Computed values

the InCo2Y(001) surface [Pmma] (14.1 Å thick) was studied in DFT-PBEsol, where its mean distance to the nearest neighbour equals 2.521 Å, its distance between the film's outermost nuclei equals 11.90 Å and its shortest distance between two atoms equals 2.397 Å.